| formula | space group | system | theory | remark | result | experimental value |
|---|---|---|---|---|---|---|
| SnIn2FeO6 | R-3 | alternating spin-up and spin-down (10-11) planes | GGA-PBEsol | - | electronic DOS in a window of about ±0.4 eV centered on the Fermi energy 0.405 states/eV per atom; largest local magnetic moment (spin contribution) 3.563 μB; E − EFM (reference started ferromagnetic) 25.95 meV per Fe atom | - |
| In3ZnCo4 | P4/mmm | - | r²SCAN | - | electronic DOS in a window of about ±0.2 eV centered on the Fermi energy 0.552 states/eV per atom; GH 76.56 GPa; VRH-averaged elastic modulus E 198.1 GPa; single-crystal elastic constant C11 226.0 GPa; single-crystal elastic constant C12 127.0 GPa; single-crystal elastic constant C13 125.2 GPa | - |
| Mg2ZnHgSSe3 | Pm | at 2 GPa | HSEsol | - | calculated band-gap energy 1.83 eV | - |
| C6H9N3S2 | P2_1 | - | HSE12s | - | calculated band-gap energy 2.56 eV | - |
| NiFr2H4 | I4/mmm | at 3 GPa | r²SCAN | - | atomic volume 20.5 A^3/atom | - |
| Ta4Mo3 | I4/mmm | - | GGA-PBEsol | - | atomic volume 16.5 A^3/atom | - |
| Se | P4_2/mnm | - | r2SCAN+D3(BJ) | doubtful: the k-mesh, or the interpolation on it, may be too coarse | crystallographic density Dx 4.910 g/cm^3; average distance from each atom to its closest neighbor 2.186 Å; a-axis length 5.596 Å; c-axis length 3.412 Å; average distance from the Se site to its first coordination shell 2.186 Å | Se (phase not stated): density = 4.82 g/cm³ (given as specific gravity) |
| Li2IrMg | P4/mmm | - | DFT-LDA | doubtful | electronic DOS in a window of about ±0.2 eV centered on the Fermi energy 0.448 states/eV per atom; mean carrier speed at the Fermi energy 5.607 10⁵ m/s | - |
| Co6NbTa | Pmm2 | - | MACE-MPA-0 (machine-learned potential) | - | E_form -0.13 eV/atom | - |
| Nb2TiSi3Ge3 | C2 | - | AM05 | doubtful: it includes the strain energy of another functional's geometry | E_form -0.58 eV/atom | - |
| kesterite Cu2CdGeSe4 | I-4 | - | PET-OMAD-S (machine-learned potential) | - | E_form -0.30 eV/atom | - |
| Cd2Ba2As2O | I4/mmm | - | GGA-PBEsol | - | electronic DOS in a window of about ±0.2 eV centered on the Fermi energy 0.153 states/eV per atom | - |
| CoCu2S3 | Pmmn | uniaxially strained by +1% along [001] | r²SCAN | - | a-axis length 3.726 Å; length of lattice vector b 11.18 Å; c-axis length 5.163 Å; crystallographic density Dx 4.357 g/cm^3; average distance from each atom to its closest neighbor 2.149 Å; minimum first-shell coordination distance d_min of Cu 2.231 Å | - |
| Ir2MnGe | Fm-3m | - | vdW-DF2 | - | largest local magnetic moment (spin contribution) 3.635 μB | - |
| Si3C2Sn | P3m1 | (0001)-plane biaxial strain: +0.75% | GGA-PBEsol | - | atomic volume 15.3 A^3/atom | - |
| Mn2Mg2S3Se | C2/m | - | HSE | - | net spin moment 0.00 μ_B/atom | - |
| WMoRb2Cl12 | R-3m | (0001)-plane biaxial strain: +4.5% | GGA-PBEsol | - | atomic volume 29.3 A^3/atom | - |
| Sn6Ge5Si5 | P3m1 | (0001)-plane biaxial strain: +2% | HSE | - | calculated band-gap energy 0.00 eV | - |
| Cd3HgSe2Te2 | R3m | (10-10)-plane biaxial strain: -1% | r²SCAN | - | strain energy 1.471 meV/atom; mean in-plane stress (negative in compression) -0.647 GPa | - |
| Ni3AgSb2Bi | Cm | +0.75% uniaxial strain along [001] | PET-MAD-S 1.6 (machine-learned potential) | - | atomic volume 18.3 A^3/atom | - |
| RuSr2LiO6 | I4/m | - | SevenNet-0 (machine-learned potential) | - | frequency of the lowest Γ-point optical mode (negative values denote imaginary frequencies) 64.89 1/cm | - |
| TaNbW2 | Pmmm | -1.5% biaxial strain in the (001) plane | r²SCAN | - | atomic volume 16.6 A^3/atom | - |
| MgZn4S3Se2 | I-4m2 | - | GGA-PBEsol | - | crystallographic density Dx 4.248 g/cm^3; average distance from each atom to its closest neighbor 2.376 Å; a-axis length 3.898 Å; c-axis length 27.78 Å; mean distance d_avg of the 4 nearest atoms from the Mg site 2.533 Å | - |
| Co5Ru2 | R-3m | - | r2SCAN+rVV10 | doubtful: it includes the strain energy of another functional's geometry | E_form 0.13 eV/atom | - |